First-principles data

amorphous HfO2 bearing 6.7 fluorine atoms per square nanometer, surface O atom (bonded to Hf, and to Mo of the adsorbate; 2.5 Å below the adsorbate-free surface's top heavy atom) beside intact adsorbed MoF6, adsorption density 0.84 nm⁻² by r²SCAN on r²SCAN+rVV10 geometries (remark: one small patch, and a learned potential made the glass; the surface is metastable, as it has a lower form; a bond of the surface opens; less sure, as electrons probably drifted into a level that the hole pulls down) → Bader charge of O with the core hole (hole charge included) -0.64 e